First-principles data

## InGaZnO$_{4}$ in a low-density amorphous state at 5.24 g/cm³, Zn atom (with a share of the trapped electrons; neighbours O at 1.91 and 2.03 Å; nearest metal Ga at 2.51 Å; 1.72 Å from the defect) at an O vacancy (charge 0; the missing O was bonded to 2 In, 1 Ga and 1 Zn; nearest metals Ga at 1.6 Å, Zn at 1.7 Å, In at 2.5 Å, In at 3.2 Å and Ga at 3.8 Å)
r²SCAN results
remark: a learned potential made the glass
gain of s electrons in the atom's sphere (relative to the same atom without the defect): 0.08